At the optPBE-vdW level, AlBN2 in Pmc21 (-1.2% biaxial strain in the (100) plane) shows a volume of 8 Å³ per atom.
At the SOGGA11 level, CsRbNa2S2 in P4mm shows an electron effective mass of 0.37 electron masses.
According to r²SCAN, LiTlZrF6 in P312 (-3% biaxial strain in the (0001) plane) has a volume of 17 Å³ per atom.
According to LAK, Mn2CSb in P63/mmc has a magnetic moment of 1.4 μB per atom.
According to HSE, RbInBr6 in P1 (remark: doubtful) has a hole mass (harmonic mean over directions) of 4.128 m_e.
According to LDA, Ga2Cu2ScCa in P-3m1 has a lowest optical phonon at the zone centre (negative if imaginary) of 101.4 cm⁻¹.
At the r²SCAN level, Co4RhTi in F-43m (remark: doubtful) shows a density of states within about 0.2 eV of the Fermi level of 0.824 states/eV per atom, a spin polarisation near the Fermi level of -48.06 % and a largest spin moment on one atom of 1.880 μB.
At the r²SCAN level, BeTe in F-43m shows a density of 4.997 g/cm³, a mean distance to the nearest neighbour of 2.452 Å, a lattice constant a of 5.663 Å and a shortest distance from Be to another atom of 2.452 Å. When it is measured, the density is 5.09 g/cm³ and a = 5.58 Å (zincblende (B3)).
According to MACE-MPA-0 (machine-learned potential), Sc2Co2MnRuGe4 in C222 (remark: not the ground state) has a bulk modulus of 114 GPa.
According to HSE12s, Al2Mo in Cmmm has an elastic Debye temperature of 545.6 K.
At the PET-OMAD-S (machine-learned potential) level, PtIrMoW in Pmmm shows a shear modulus (Hill average) of 177.7 GPa, a Young's modulus (Hill average) of 447.3 GPa, a Poisson's ratio (Hill average) of 0.258, a longitudinal speed of sound in a polycrystal of 5.397 km/s, a transverse speed of sound in a polycrystal of 3.081 km/s and an elastic Debye temperature of 415.2 K.
According to GGA-PBEsol, Cu3IrHgMg in R3m has a volume of 15 Å³ per atom.
According to MACE-MPA-0 (machine-learned potential), ZnCuMgSr in R3m has a shear modulus (Hill average) of 15.32 GPa, a Young's modulus (Hill average) of 39.39 GPa, an elastic constant C11 of 64.33 GPa, an elastic constant C12 of 33.16 GPa, an elastic constant C13 of 13.64 GPa and an elastic constant C33 of 40.71 GPa.
At the GGA-PBEsol level, SrSbBiO6 in P312 (+1.5% uniaxial strain along [11-20]) shows a lowest optical phonon at the zone centre (negative if imaginary) of 105.0 cm⁻¹, a mean electronic relative permittivity of 4.063 and a long-wavelength refractive index (mean over directions) of 2.016.
At the WC level, Ag3Ti5 in P-4m2 shows a magnetic moment of 0.2 μB per atom.
According to MACE-MPA-0 (machine-learned potential), AlBP2 in Pmn21 (+2.4% uniaxial strain along [001], other dimensions held) has an energy relative to the unstrained cell of 4.078 meV/atom and a uniaxial stress, positive in tension of 3.416 GPa.